First-principles data

Formula & Case & Theory & Remark & ²H quadrupole coupling constant C_Q [MHz] & Asymmetry parameter of the nuclear quadrupole interaction \\
\hline
amorphous In-Ga-Zn-O (In:Ga:Zn = 1:1:2) & H atom (neighbours Zn at 1.71 Å (which has 3 O), Ga at 1.74 Å (4 O); nearest O at 2.51 and 2.58 Å) at interstitial H (charge -1; as H on metal; nearest metals Zn at 1.7 Å, Ga at 1.7 Å, Zn at 2.6 Å, Ga at 3.2 Å and In at 3.3 Å) & LAK on r2SCAN geometries & such values missed their lab check, which had only other elements; a learned potential made the glass; usually not the lowest form at this charge; includes a lasting rearrangement of the glass & 0.048 & 0.76 \\
amorphous In-Ga-Zn-O (In:Ga:Zn = 10:1:1) & H atom (neighbours In at 1.76 Å (which has 4 O), In at 2.25 Å (3 O); nearest O at 2.38 and 2.63 Å) at an O vacancy with one H 2.3 Å away (charge -1; as H on metal; the missing O was bonded to 3 In; the metals nearest to the vacant site are In at 1.5 Å, In at 1.9 Å, In at 2.3 Å, In at 3.1 Å and In at 3.5 Å) & HSE06 on r2SCAN geometries & such values missed their lab check, which had only other elements; a learned potential made the glass; it may ionize in a larger cell; metals trap two of the electrons, and in HSE06 such forms are almost never as stable as charge +1 & 0.049 & 0.21 \\
amorphous oxide of Ga and Zn in the atomic ratio 5:1 & H atom (neighbours Ga at 1.56 Å (which has 3 O); nearest O at 2.35 and 2.59 Å) at interstitial H (charge -1; as H on metal; nearest metals Ga at 1.6 Å, Ga at 2.6 Å, Ga at 2.7 Å, Ga at 2.8 Å and Zn at 2.9 Å) & r²SCAN & such values missed their lab check, which had only other elements; a learned potential made the glass; usually not the lowest form at this charge & 0.071 & 0.06 \\
amorphous In-Ga-Zn-O (In:Ga:Zn = 1:4:1) & H atom (neighbours Ga at 1.64 Å (which has 4 O), Ga at 1.92 Å (4 O); nearest O at 2.30 and 2.46 Å) at an O vacancy holding one H (charge -1; as H on metal; the missing O was bonded to 1 In and 2 Ga; nearest metals In at 1.8 Å, Ga at 1.8 Å, Ga at 2.4 Å, Ga at 3.2 Å and Ga at 3.3 Å) & HSE06 on r2SCAN geometries & such values missed their lab check, which had only other elements; a learned potential made the glass; metals trap two of the electrons, and in HSE06 such forms are almost never as stable as charge +1 & 0.058 & 0.44 \\
amorphous In-Ga-Zn-O (In:Ga:Zn = 1:3:2) & H atom (of a hydroxyl; nearest O at 0.981 and 1.82 Å; its O has Ga at 1.83 Å (which has 4 O), Zn at 1.92 Å (4 O)) at interstitial H (charge +1; as a hydroxyl; nearest metals Ga at 2.4 Å, Zn at 2.6 Å, Ga at 2.7 Å, Ga at 2.9 Å and Zn at 3.0 Å) & HSE06 on r2SCAN geometries & such values missed their lab check, which had only other elements; a learned potential made the glass & 0.241 & 0.09 \\
amorphous In-Zn oxide (In:Zn = 1:3) & H atom (neighbours Zn at 1.62 Å (which has 3 O), Zn at 1.93 Å (4 O), In at 2.22 Å (5 O); nearest O at 2.37 and 2.77 Å) at interstitial H (charge -1; as H on metal; nearest metals Zn at 1.6 Å, Zn at 1.9 Å, In at 2.2 Å, Zn at 3.0 Å and Zn at 3.1 Å) & LAK on r2SCAN geometries & such values missed their lab check, which had only other elements; a learned potential made the glass; usually not the lowest form at this charge & 0.060 & 0.45 \\
amorphous oxide of In and Zn in the atomic ratio 2:1 & H atom (of a hydroxyl; nearest O at 1.000 and 2.70 Å; its O has Zn at 2.03 Å (which has 4 O), In at 2.17 Å (6 O), In at 2.40 Å (6 O); H at 1.49 Å) at two interstitial H from a split H2 (charge 0; as one H on metal and a hydroxyl; the metals nearest to either H are Zn at 1.6 Å, Zn at 2.4 Å, In at 2.5 Å, Zn at 2.6 Å and In at 2.7 Å) & LAK on r2SCAN geometries & such values missed their lab check, which had only other elements; a learned potential made the glass & 0.199 & 0.04 \\
amorphous oxide of In and Ga in the atomic ratio 1:5 & H atom (of a hydroxyl; nearest O at 0.969 and 2.23 Å; its O has Ga at 1.95 Å (which has 5 O), In at 2.20 Å (6 O)) at interstitial H (charge -1; as a hydroxyl; nearest metals Ga at 2.5 Å, In at 2.7 Å, Ga at 2.7 Å, Ga at 2.9 Å and Ga at 2.9 Å) & LAK on r2SCAN geometries & such values missed their lab check, which had only other elements; a learned potential made the glass; metals trap two of the electrons, and in HSE06 such forms are almost never as stable as charge +1 & 0.280 & 0.08 \\